MS-B86bl run on CdC₄N₂H₄Cl₂ (space group C2/m), (1 0 0) slab, film thickness 17.3 Å (remark: doubtful: it includes the strain energy of another functional's geometry) finished: surface energy = -0.02 J/m²
DFT-PBEsol run on V₂NbZrGe₂ (space group P4mm), Cr incorporated on the Nb sublattice (Cr_Nb), 1-in-4 replacement finished: density of states within about 0.4 eV of the Fermi level = 0.582 states/eV per atom, spin polarisation near the Fermi level = 9.06 %, net spin moment of the cell = 1.858 μB, largest spin moment on one atom = 2.226 μB
PBEsol0 run on SrH₄O₂I₂ (space group C2/m) finished: calculated widest gap near the Fermi level = 5.924 eV, calculated gap between filled and empty levels = 5.924 eV
SOGGA run on CdGe₂O₅ (space group P-1), (1 0 0) slab, film thickness 9.7 Å finished: electron affinity = 5.00 eV
DFT-r2SCAN run on Zn₃BeTe₄ (space group I-42m), Sb incorporated on the Te sublattice (Sb_Te), 1-in-16 replacement finished: lattice constant a = 5.968 Å, lattice constant c = 12.09 Å, mean distance from the doped site to its 4 nearest neighbours = 2.562 Å, change in volume per atom = -0.215 %
DFT-PBEsol run on Al₂Zn₄Ag₃ (space group C2/m), Cu incorporated on the Ag sublattice (Cu_Ag) (next to 2 Ag, 4 Al and 6 Zn), 1-in-12 replacement finished: substitution energy = -0.02 eV
r2SCAN+rVV10 run on PdNi2InSb (space group P3m1), (11-20) surface, 4.2 Å film (remark: doubtful) finished: density of states within about 0.2 eV of the Fermi level = 0.764 states/eV per atom
MS-B86bl run on Ta2CSeTe (space group P3m1) finished: calculated band gap = 0.00 eV
HSE06+D3(BJ) run on Pt₃Ti₂Se₁₀ (space group C2/m) (remark: doubtful: it includes the strain energy of another functional's geometry) finished: energy of formation = -0.75 eV per atom
DFT-HSE06 run on HP2-SiS2 (space group P21/c) finished: calculated widest gap near the Fermi level = 3.889 eV, calculated gap between filled and empty levels = 3.889 eV
PBEsol+DMFT run on ZnAl2O4 spinel (space group Fd-3m), Ti substituting for Zn, 1 in 8 finished: largest lasting moment of a d shell in the paramagnet = 1.951 μB, largest instantaneous moment of a d shell = 2.053 μB
PET-OMAD-S (machine-learned potential) run on Zr6GeSb2 (space group P31m), neutral Zr-on-Sb antisite, 27-atom cell, from the pure elements finished: defect formation energy = 3.09 eV